Simulation summary

PBEsol predicts that a neutral P vacancy (next to 1 Al and 3 In) in In2Al2N3P [Pm] (32-atom cell) has a density of states within about 0.4 eV of the Fermi level of 0.127 states/eV per atom.

HSE06 predicts that intermetallic Ag$_3$CuIn [Pnma] has a computed band gap of 0.00 eV.

r2SCAN predicts that LaSeCl [Pnma] has a volume of 25.5 Å³ per atom.

HSE12 predicts that an intermetallic Ag$_4$CuIn(11$\bar{2}$0) slab [P3m1] (4.4 Å slab) has a computed band gap of 0.00 eV.